Simulation summary

Pd2B (space group Pnnm), Bi substituting for Pd, 1 in 16 by TM => electronic DOS in a window of about ±0.4 eV centered on the Fermi energy 0.264 states/eV per atom
Co3Ni (space group I4/mmm), (100) surface, 3.5 Å film by PBEsol => magnetization M 1.55 μ_B/atom
intermetallic Nb2W2Mo (space group Fmm2), (0 1 0) face, 4.5 Å film by r2SCAN+rVV10 => surface formation energy 3.19 J m⁻²
lanthanum niobium oxide (LaNb2O6) (space group C2/m), (1 1 0) face, 14.7 Å film by HSE06 => theoretical direct gap Eg,dir 1.556 eV
intermetallic Nb4RhPt3 (space group P4/mmm) by PBEsol => electronic DOS in a window of about ±0.2 eV centered on the Fermi energy 0.700 states/eV per atom, G_Hill 118.9 GPa, Young's modulus (Voigt–Reuss–Hill average) 308.3 GPa, C11 458.7 GPa, C12 108.2 GPa, C13 175.7 GPa
ordered Hf0.75Zr0.25S2 (space group R-3m) by N12-SX => theoretical direct gap Eg,dir 1.901 eV
Sn3Ge4Si5 (space group P1), neutral vacancy on the Ge sublattice (site 4 of 4), 24-atom cell, from the pure elements by optB86b-vdW (remark: doubtful: it includes the strain energy of another functional's geometry) => formation energy E_f 1.18 eV
Nb3W4Mo4 (space group C2/m), (100) surface, 14.3 Å film by PET-OMat-S (machine-learned potential) => surface formation energy 3.44 J m⁻²